DFT results

We ran DFT-r2SCAN on the (10-4) surface of monoclinic Ca2B2O5 (dicalcium diborate) in P21/c (O termination above 2 O) and found that its surface energy is 0.53 J/m2. When the (111) surface of double perovskite Ba2HoO6Ru (a half layer of Ho termination above BaO3) is calculated with DFT-r2SCAN, the surface energy is 1.60 J/m2. We ran DFT-r2SCAN on the (01-18) surface of Mg4Pd3Au in R-3m (ending in Mg4Pd3Au over Mg4Pd3Au) and found that its surface energy is 1.11 J/m2. When the (01-12) surface of rhombohedral Ba3O9Sc4 in R-3m (a half layer of BaO termination above O) is calculated with DFT-r2SCAN, the surface energy is 0.94 J/m2. When the (11-2) surface of monoclinic B2CaO6Sr2 in C2/m (O termination above SrO) is calculated with DFT-r2SCAN, the surface energy is 0.55 J/m2. When the (11-20) surface of KIrF6 in R-3 (ending in F over F, F and KIr) is calculated with DFT-r2SCAN, the surface energy is 0.12 J/m2. When the (10-10) surface of hexagonal CsK2 in P63/mmc (a half layer of K termination above 2 K and Cs2K) is calculated with DFT-r2SCAN, the surface energy is 0.11 J/m2. When the (100) surface of cubic SbSnTa6 in Pm-3 (a half layer of Ta2Sb termination above Ta) is calculated with DFT-r2SCAN, the surface energy is 2.28 J/m2. We ran r²SCAN+rVV10 on the (110) surface of monoclinic F2OSn2 in C2/m (F termination above Sn) and found that its surface energy is 0.19 J/m2. When the (110) surface of orthorhombic Al2TiO5 (dialuminium titanium pentaoxide) in Cmc21 (2 O termination above O) is calculated with DFT-r2SCAN, the surface energy is 1.11 J/m2. When the (001) surface of orthorhombic MnSbSn in Fmmm (a half layer of Sn termination above Sb) is calculated with DFT-r2SCAN, the surface energy is 0.50 J/m2. We ran DFT-r2SCAN on the (11-3) surface of NaLa2IrO6 in P21/c (ending in O over 2 O) and found that its surface energy is 1.05 J/m2. We ran r²SCAN+rVV10 on the (100) surface of Ba2TmInSe5 in Cmc21 (ending in half a plane of Ba2TmInSe5 over Ba2TmInSe5) and found that its surface energy is 0.83 J/m2. We ran DFT-r2SCAN on the (001) surface of monoclinic BaO6PV in P21/c (O termination above BaV) and found that its surface energy is 0.58 J/m2. We ran DFT-r2SCAN on the (110) surface of cubic Ga4In3Sr11 in Fm-3m (2 In termination above 2 Sr and 4 Sr) and found that its surface energy is 0.51 J/m2. We ran DFT-r2SCAN on the (001) surface of monoclinic GePtSr2 in P21/m (Sr termination above Ge) and found that its surface energy is 0.76 J/m2. We ran DFT-r2SCAN on the (110) surface of cubic Al18Mg3V2 in Fd-3m (1.5 Al (out of 5 Al) termination above a half layer of MgV, 2 Al, 3.5 Al (out of 5 Al) and Mg2VAl4) and found that its surface energy is 1.36 J/m2. When the (11-1) surface of monoclinic GeSiTi in C2/c (Ge termination above Si) is calculated with DFT-r2SCAN, the surface energy is 1.34 J/m2. We ran DFT-r2SCAN on the (100) surface of orthorhombic CaGaPt in Pnma (Ca termination above Ga) and found that its surface energy is 1.07 J/m2. When the (10-14) surface of rhombohedral AsBi2Te in R-3m (Bi termination above AsTe) is calculated with r²SCAN+rVV10, the surface energy is 0.40 J/m2. We ran DFT-r2SCAN on the (110) surface of orthorhombic GeTi5 in Cmmm (a half layer of Ge termination above Ti) and found that its surface energy is 1.94 J/m2. When the (01-12) surface of rhombohedral BaSb2Sn2 in R-3m (Sn termination above Sb) is calculated with r²SCAN+rVV10, the surface energy is 0.46 J/m2. When the (110) surface of tetragonal Be12Nb in I4/mmm (a half layer of Be termination above 2 Be and 2 Be) is calculated with DFT-r2SCAN, the surface energy is 2.55 J/m2. When the (110) surface of orthorhombic Cd2SeTe2Zn in Cmc21 (ZnSe termination above CdTe) is calculated with r²SCAN+rVV10, the surface energy is 0.39 J/m2. When the (100) surface of tetragonal Ru3V2Zn in P4/mmm (a half layer of Ru termination above V2Zn) is calculated with DFT-r2SCAN, the surface energy is 2.86 J/m2. We ran DFT-r2SCAN on the (100) surface of orthorhombic B2La3N4 in Immm (B2La3N4 termination above B2La3N4) and found that its surface energy is 1.23 J/m2. We ran DFT-r2SCAN on the (001) surface of orthorhombic ClHoO3Te in Pnma (Cl termination above O) and found that its surface energy is 0.74 J/m2. When the (101) surface of tetragonal ZnGeN2 (zinc germanium dinitride) in I-42d (a half layer of N termination above Zn) is calculated with DFT-r2SCAN, the surface energy is 2.77 J/m2. When the (11-1) surface of monoclinic Cl2Ni3O10Se4 in C2/m (Cl termination above Ni) is calculated with r²SCAN+U, the surface energy is 0.27 J/m2. We ran DFT-r2SCAN on the (001) surface of YHfRh2 in P4/mmm (ending in half a plane of Y over Rh) and found that its surface energy is 1.50 J/m2. When the (100) surface of mullite-type Al2Bi2Ga2O9 (Bi termination above Ga) is calculated with DFT-r2SCAN, the surface energy is 1.21 J/m2. When the (100) surface of ZnInVF6 in C2 (ending in half a plane of F over half a plane of F and F) is calculated with r²SCAN+U, the surface energy is 0.43 J/m2.